DFT results

When an O atom (bonded to 2 In and 2 Zn; 3.17 Å from the defect) at an O vacancy holding one H (charge +1; as H on metal; the missing O was bonded to 1 In and 2 Zn; nearest metals Zn at 2.0 Å, In at 2.1 Å, Zn at 2.3 Å, Ga at 2.8 Å and Ga at 3.0 Å) in amorphous InGaZnO₄ is calculated with DFT-r2SCAN (remark: such values missed their lab check; a learned potential made the glass), the C_Q(¹⁷O) is 3.31 MHz and the asymmetry ηQ of the quadrupole coupling tensor is 0.24.